Cs4Li4PoTe3 (I4mm, #107) was studied in PBEsol, where its calculated Eg (direct) equals 2.223 eV.
Within MS1, W4C3 (I4/mmm, #139) is found to have a calculated bandgap of 0.0 eV.